Computed values

1. iridium tetrafluoride (Cmce): r²SCAN+rVV10 hole mass along the a-axis 9.0 m_0, m*_h,b 10 m_0, effective hole mass along the crystallographic c axis 11 m_0
2. AcCoRhO6 (P312): r²SCAN+U m_h (∥ ab) 1.8 m_0, effective hole mass along the crystallographic c axis 28 m_0
3. K3BeF5 (I4/mcm): r2SCAN m_h (∥ ab) 4.9 m_0, effective hole mass along the crystallographic c axis 18 m_0
4. Ba2ScWO6 (C2/m): r²SCAN+U m*_h,b 0.81 m_0, hole effective mass m_h* at 13° from [001] 31 m_0
5. Na3BiPu2Te6 (C2/m): r²SCAN+rVV10 m*_h,b 1.6 m_0, effective hole mass along a direction tilted 9° from the normal to the a–b plane 3.3 m_0, valence-band hole effective mass at an angle of 9° to a 4.8 m_0
6. Rb3KMo2O8 (P-3m1): r2SCAN m_h (∥ ab) 8.2 m_0, effective hole mass along the crystallographic c axis 20 m_0
7. Bi3O2(AsO4)2 (P-1): r2SCAN effective mass of holes at 19° to the b-axis 7.9 m_0, effective hole mass along a direction tilted 16° from the normal to the a–b plane 16 m_0, effective hole mass along a direction tilted 19° from the normal to the b–c plane 17 m_0
8. BaTeS3 (Pna21): r²SCAN+rVV10 effective hole mass along the crystallographic c axis 0.30 m_0, m*_h,b 0.48 m_0, hole mass along the a-axis 1.4 m_0
9. Rb6Si10O23 (P-62m): r2SCAN effective hole mass along the crystallographic c axis 2.3 m_0
10. C6H17GeN3S3 (P-1): r²SCAN+rVV10 hole effective mass m_h* at 20° to the [110] axis 3.1 m_0, hole effective mass m_h* at 3° to the [1−1−1] axis 6.1 m_0, hole effective mass m_h* at 7° to the [01−1] axis 14 m_0
11. Mo3Te2Se7Br10 (P-1): r²SCAN+rVV10 valence-band hole effective mass at an angle of 18° to a 1.5 m_0, hole effective mass m_h* at 15° from [001] 3.7 m_0, m_h* (10° from b*) 26 m_0
12. CaGe(BO3)2 (C2/c): r2SCAN effective hole mass along a direction tilted 8° from the normal to the b–c plane 2.6 m_0, m*_h,b 4.3 m_0, hole effective mass m_h* at 8° from [001] 17 m_0